Calculated properties

According to r2SCAN, MgZnC (F-43m) (1 + 1 superlattice) has a formation energy of 0.26 eV/atom.

At the PBEsol level, ScAgCuGa (No. 216) shows a formation energy of -0.34 eV/atom.

According to HSE06, NbW3 (Immm) has a formation energy of -0.06 eV/atom.

At the HSE06 level, Ta3Rh (No. 223) (remark: doubtful: it includes the strain energy of another functional's geometry) shows a formation energy of -0.44 eV/atom.

According to PET-MAD-S 1.6 (machine-learned potential), TaNbGaC (No. 7) (2/2 superlattice) has a formation energy of -0.61 eV/atom.

At the SCAN level, CuIrAl10 (No. 47) (1/1 superlattice) (remark: doubtful: it includes the strain energy of another functional's geometry) shows a formation energy of -0.25 eV/atom.

At the PBEsol level, HfV2MoN2 (No. 44) shows a formation energy of -0.89 eV/atom.

At the RPA@r²SCAN level, 3R-NbSe2 (No. 160) shows a formation energy of -0.94 eV/atom.

According to optB88-vdW, Cu2PdAuSn2 (No. 107) (1/1 superlattice) (remark: doubtful: it includes the strain energy of another functional's geometry) has a formation energy of -0.17 eV/atom.

At the LAK level, K2Ga2O2TeS (No. 25) (3/3 superlattice) (remark: doubtful: it includes the strain energy of another functional's geometry) shows a formation energy of -1.28 eV/atom.

At the TM level, CePtSi (No. 109) shows a formation energy of -1.07 eV/atom.

At the SevenNet-l3i5+D3(BJ) (machine-learned potential) level, CdSiAsP (No. 24) (1/1 superlattice) shows a formation energy of -0.14 eV/atom.

At the r2SCAN level, Pt3PdCoNiSi6 (No. 6) shows a formation energy of -0.49 eV/atom.

At the PET-OMAD-S (machine-learned potential) level, Ta2Zr2In2AlGa (No. 99) (2/2 superlattice) shows a formation energy of -0.23 eV/atom.

According to RPA@r²SCAN, Ba2CuAs (No. 225) has a formation energy of -0.74 eV/atom.

According to LDA, ZrTiSiGe (No. 25) (2/2 superlattice) has a formation energy of -0.60 eV/atom.